* initially bare CoSi2(111), ending in a Si-Co-Si trilayer, after adsorbing 24.6 F per nm², 1.10 nm² cell: r2SCAN+rVV10 (remark: a rebuilt layer, which a real surface needn't reach; from a provisional projection) ⟨ICOHP⟩ of intact Si–Co back bonds before modification (lifted surface Si bearing 3 added F) -2.43 eV, average ICOHP of the intact Si–Co back bonds after modification for a lifted surface Si atom bonded to 3 added F -3.17 eV